Task: estimate the HSE06 result for BaLa2ZnO5 in #140.
Answer: calculated smallest direct gap 4.93 eV

Task: estimate the r2SCAN result for Sc2NBr in #194.
Answer: volume per atom 16 Å³/atom

Task: estimate the r2SCAN result for K6MoO3(SO4)F4 in #156.
Answer: magnetization M 0.0 μ_B/atom

Task: estimate the r2SCAN result for CaMgFeAs2 in #156.
Answer: mass density 4.13 g cm⁻³ and energy of cohesion 3.61 eV atom⁻¹